First-principles data

At the ωB97M-V/SMD//B3LYP-D4 with 12 explicit outer waters level, aqueous [Si(OH)3(H2O)2]⁺ (trigonal bipyramidal, singlet) shows an average total charge on the outer waters (IAO analysis) of 0.48 e.

According to ωB97M-V/SMD//B3LYP-D4 with 12 explicit outer waters, [Sb(OH)₃] dissolved in water (trigonal pyramidal, singlet) has an average total charge on the outer waters (IAO analysis) of -0.10 e.

At the ωB97M-V/SMD//B3LYP-D4 with 12 explicit outer waters level, aqueous C2H3N4⁻ (singlet; ligand, in any protonation state: 3-amino-1,2,4-triazole) shows an average total charge on the outer waters (IAO analysis) of -0.43 e.

At the ωB97M-V/SMD//B3LYP-D4 with 12 explicit outer waters level, the water-solvated anion C₃H₅O₃⁻ (singlet, protonated at alcohol O; ligand, in any protonation state: L-lactate) shows an average total charge on the outer waters (IAO analysis) of -0.35 e.

At the ωB97M-V/SMD//B3LYP-D4 with 12 explicit outer waters level, [Pd(OH)(H₂O)₃]+ (solvent: water) (square planar, singlet) shows an average total charge on the outer waters (IAO analysis) of 0.33 e.

According to ωB97M-V/SMD//B3LYP-D4 with 12 explicit outer waters, [Te(OH)₃(H₂O)₂]+ (solvent: water) (square pyramidal, singlet) has an average total charge on the outer waters (IAO analysis) of 0.28 e.

According to ωB97M-V/SMD//B3LYP-D4 with 12 explicit outer waters, SO₄²⁻ in water (singlet; ligand, in any protonation state: sulfate) has an average total charge on the outer waters (IAO analysis) of -0.56 e.

At the ωB97M-V/SMD//B3LYP-D4 with 12 explicit outer waters level, C₃H₄N₂ in aqueous solution (singlet, protonated at ring N; ligand, in any protonation state: pyrazole) shows an average total charge on the outer waters (IAO analysis) of -0.06 e.